First-principles data

CsF6FrPb2 (Fm-3m, No. 225) (-2.4% equibiaxial strain in (111)) was studied in B3LYP, where its lowest optical phonon at the zone centre (negative if imaginary) equals -61.47 cm⁻¹.
Within MS2, TaIr (P4/mmm) is found to have a density of states within about 0.2 eV of the Fermi level of 0.712 states/eV per atom and a mean Fermi velocity of 6.547 10⁵ m/s.
Within vdW-DF2, WMoRh6 (P-6m2) is found to have a density of states within about 0.2 eV of the Fermi level of 0.837 states/eV per atom.
Cl5CsMg2 (C2, No. 5) was studied in DFT (PBEsol) (remark: doubtful), where its hole mass (harmonic mean over directions) equals 4.142 m_e.